formula	symmetry	system	method	remark	result
surface-hydroxylated (0001) α-Al2O3 (areal density of bridging OH = 15.3 nm⁻²)	-	Ni atom (in C5H5Ni; bonded to 5 C, and to 3 O of the surface) of the adsorbed product of the step O-H* + NiCp2 → O-Ni(C5H5)* + CpH, surface coverage 0.73 nm⁻²	PBEsol ΔSCF on r2SCAN+rVV10 geometries	its lab check passed, but had no case like this; its calibration, in a metal, may not carry over; the product may have lower forms; about the mean of a spin-split line; functionals disagree widely; less sure for a transition metal in a compound	Ni 2p3/2 binding energy (referenced to the vacuum level of the adsorbate-free surface, calibrated to one measured line) 857.50 eV
one CO2 molecule on freestanding 1H-MoS2 monolayer with a one-ring vacancy cluster of three Mo and three S atomic columns	-	chemisorbed	r2SCAN+rVV10	one such state, which may not be the lowest	calculated Γ-point band gap (72-atom sheet supercell) 0.54 eV
fluorinated monoclinic ZrO2(-111), with 18.0 F per nm²	-	reaction Zr(OCH3)3* + F* + CH3OH(g) → Zr(OCH3)4* + HF(g) at a top Zr atom (originally bonded to 6 F; already out on the surface, 6.4 Å from its lattice site), in a rebuilt form of the surface, 1.33 nm² cell	HSE06-D3(BJ)//r2SCAN+rVV10	not checked against measurements; includes a rearrangement of the surface; the surface has many rebuilt forms, and lower ones may exist; the surface is metastable, as it has a lower form	ΔE of ligand uptake 0.01 eV
monoclinic ZrO2(-111) hydroxylated to 4.5 bridged OH groups/nm²	-	Zr atom (in C5H5Zr; bonded to 5 C, and to 3 O of the surface) of the adsorbed product of the step O-H* + (O)2Zr(C5H5)(NMe2)* → (O)3Zr(C5H5)* + HNMe2 (earlier: ZrCp(NMe2)3 binds at O-H and loses NMe2 as HNMe2, then the grafted group loses NMe2 as HNMe2 to another O-H), surface coverage 0.75 nm⁻²	r2SCAN+rVV10	the product may have lower forms	distance from Zr to its nearest bonded C neighbour 2.54 Å; max. Zr-C bond distance 2.60 Å; distance from Zr to the nearest surface O atom 1.90 Å; length of the longest bond from zirconium to surface oxygen 2.06 Å; perpendicular height above the outermost heavy atom of the adsorbate-free substrate 0.8 Å
amorphous SiO2 with 4.1 OH per nm²	-	N atom (in C2H6NSb; bonded to 2 C and Sb) of the adsorbed product of the step O-H* + O-Sb(NMe2)2* → (O)2Sb(NMe2)* + HNMe2 (earlier: Sb(NMe2)3 binds at O-H and loses NMe2 as HNMe2), coverage 0.69 per nm²	HSE06 ΔSCF on r2SCAN+rVV10 geometries	its lab check passed, but had no case like this; one small patch, and a learned potential made the glass; the surface is metastable, as it has a lower form; the product may have lower forms; less sure, as electrons probably drifted into a level that the hole pulls down	N 1s binding energy (referenced to the vacuum level of the adsorbate-free surface, calibrated to one measured line) 403.91 eV
initially bare Cu(111), then modified (added O: 1.5 per nm²)	-	recoil ejection of O from the surface, kick along the outward normal to the O atom, which has 3 O-Cu bonds to the surface and is outermost, 0.66 nm² cell at 0 K	RPBE on r2SCAN geometries	the same calculation in r2SCAN missed its lab check on differences between elements' cohesive energies	single-point removal energy of neutral O with no geometry optimization 4.19 eV
TaN (tantalum nitride)	#187	Re replacing Ta (ReTa), chemical potentials bounded by the elemental phases or spontaneous vacancy formation, competing compounds not considered	r2SCAN meta-GGA	not checked against measurements	dissolution energy of Re from bulk Re (Ta-rich) 3.46 eV; dissolution energy of Re from bulk Re (N-rich) 0.81 eV
germanium monovacancy near the interface of GeO2 with the (001) face of germanium	-	Ge side of interface 1, 5.1 Å in, site bound to 4 Ge	HSE06 hybrid DFT	one site in one model; not converged with the cell's size; this method missed its lab check	defect level for the vertical transition from charge -1 to -2, measured from the germanium valence band edge 0.41 eV; E_rel (q: -1 → -2, after the vertical transition) 0.18 eV; defect level for the vertical transition from charge -2 to -1, measured from the germanium valence band edge 0.09 eV; E_rel (q: -2 → -1, after the vertical transition) 0.14 eV; configuration coordinate displacement ΔQ for the -1/-2 transition 4.3 amu^½ Å
the gas-phase insertion SiH2Cl2 + GeH2 → GeH3SiHCl2	-	-	transition-state theory with Eckart tunneling on r2SCAN-D4//ωB97X-D3(BJ)	the same calculation in ωB97M-V missed its lab check on rates; a lower saddle may exist; overstated, as the saddle lies below the reactants; may be far slower at low pressure	log₁₀ of the rate coefficient in cm³ molecule⁻¹ s⁻¹ at 100 °C in the high-pressure limit -9.5; log₁₀ of the rate coefficient in cm³ molecule⁻¹ s⁻¹ at 200 °C in the high-pressure limit -9.7; log₁₀ of the rate coefficient in cm³ molecule⁻¹ s⁻¹ at 300 °C in the high-pressure limit -10.2; log₁₀ of the rate coefficient in cm³ molecule⁻¹ s⁻¹ at 400 °C in the high-pressure limit -10.6
amorphous As2Se3	-	one CO molecule, at one cell's bottleneck, centred 2.27 Å from the nearest atom of the undisturbed glass, closest contact C to As 2.84 Å	r2SCAN+rVV10	not checked against measurements; a learned potential made the glass; one of the path's saddles is unconfirmed, so the barrier may be too low; a lower path may be missing	Ea for permeation (highest transition state on the easiest route through the glass vs. the free gas) 0.67 eV; bottleneck energy of the easiest diffusion path through the glass, relative to the most stable site 0.93 eV; permeation-barrier zero-point correction ΔE_ZPE 0.04 eV
gas-phase dissociative ionization e⁻ + NbF5(thf) → NbF4(thf) + F⁺ + 2 e⁻	-	thf: tetrahydrofuran	B2GP-PLYP-D3(BJ)//ωB97X-D3(BJ)	not checked against measurements	Eth (thermochemical, 0 K) 22.82 eV
aqueous WO2(OH)-OWO2OH + Cl⁻ reaction (W–O cleavage, WO3 cluster model)	-	3 added explicit waters, c(etchant) = 1 mol/L, via initial addition of the new group to the metal	PBE0-D3(BJ)/SMD//B3LYP-D4	this method missed its lab check; includes the metal's uptake of water; the metal may hold too few waters; forms with a further bridge, which can be much lower, were left out	Gibbs free energy of the reactant complex relative to the separated reactants at 25 °C -42.5 kJ/mol; ΔG‡(TS1) vs. separated reactants (W–Cl formation, 25 °C) -32.1 kJ/mol; G_rel of the intermediate after coordination of a new non-water ligand to the metal and before bond cleavage (25 °C, reference: separated reactants) -35.8 kJ/mol; relative free energy of the product complex (PC) at 25 °C, with the sum of the isolated reactants set to zero -8.7 kJ/mol